Calculated properties

Task: estimate the HSE06+rVV10 on r2SCAN+rVV10 geometries result for a single Al adatom on suspended graphene with a Stone–Wales (55-77) defect (remark: not checked against measurements).
Answer: barrier to pass through the sheet from where it lands 4.57 eV

Q: What does r2SCAN+rVV10 give for one Li atom on free-standing pristine monolayer 1T-HfS2 (remark: not checked against measurements; may not be converged)?
A: The barrier to pass through the sheet from where it lands is 3.99 eV.